Computed values

LiAsF6 [R-3] by PET-OMAD-S+D3(BJ) (machine-learned potential) -> V/N 12 Å³ per atom
SrAu4P2 [R-3m] by PET-MAD-S 1.6 (machine-learned potential) -> bulk elastic modulus 75 GPa
YGaH6 [R-3m] by PET-OMat-S (machine-learned potential) -> V/N 8 Å³ per atom
MgMoN2 [P6_3/mmc], -0.8% uniaxial strain along [11-20] by PBEsol -> calculated bandgap energy 0.8 eV
Cs3SO4H [P-43m] by DD-RSH-CAM -> calculated bandgap energy 5.8 eV
AcAgOTe [P4/nmm] by HSE06 -> ΔEf -2.1 eV/atom
V2B3 [Cmcm] by PBEsol -> lowest q = 0 optical phonon frequency ν_opt (minus sign if imaginary) 197.4 1/cm
I8BrCl3 [P1], -2.25% biaxial strain in the (100) plane, other dimensions held by rVV10 -> lowest q = 0 optical phonon frequency ν_opt (minus sign if imaginary) 18.79 1/cm
In2Ga3Al2Sb7 [R3m] by r2SCAN -> ΔEf -0.2 eV/atom
MnCoNiIn [F-43m] by SCAN -> net spin moment 1.3 μB/atom
Lu2PtO2 [I4/mmm], on the lattice of La2PtO2 by MS2 -> electronic DOS in a window of about ±0.2 eV centered on the Fermi energy 0.095 states/eV per atom
SrAl2S2Se2 [Cccm] by HSE12s -> calculated bandgap energy 4.4 eV
Zn2SnO4 [I-42m] by PBEsol -> V/N 14 Å³ per atom
SnSi3 [P3m1], at 2 GPa by GFN1-xTB (tight binding) -> V/N 24 Å³ per atom
Ca5Bi2O2 [P4/mmm] by optB86b-vdW -> V/N 24 Å³ per atom
MgZnGe [F-43m] by r2SCAN (remark: without LO-TO splitting) -> ω_max(Γ) 235 1/cm
SrMg2TeO6 [R-3], at 10 GPa by HSE06 -> calculated bandgap energy 5.5 eV
TiCoPtGa [I-4m2], at 2 GPa by HSE06 -> lowest q = 0 optical phonon frequency ν_opt (minus sign if imaginary) 145.7 1/cm
YIn2S3 [P-3m1] by WC -> V/N 24 Å³ per atom
WMo2S5Se [P3m1] by LDA (remark: doubtful: it includes the strain energy of another functional's geometry) -> ΔEf -1.0 eV/atom
SrMg2Rh [R3m] by WC (remark: doubtful: it includes the strain energy of another functional's geometry) -> ΔEf -0.2 eV/atom
KB2NbO6 [R-3] by PBEsol (remark: without LO-TO splitting) -> ω_max(Γ) 1211 1/cm
eta-AuSn4 [Ccce], +1.6% biaxial strain in the (001) plane, other dimensions held by MACE-MPA-0 (machine-learned potential) (remark: without LO-TO splitting) -> ω_max(Γ) 111 1/cm
ZrIn2Zn [I4/mmm] by vdW-DF2 -> V/N 23 Å³ per atom